formula, symmetry, functional, remark, reciprocal of the direction-averaged inverse hole effective mass [m0]
AgZnGaS3, Cm, DFT (PBEsol), doubtful, 1.054
Sr6SnPbNF, No. 216, r2SCAN meta-GGA, doubtful: the gap is so narrow that the bands may be inverted, 0.060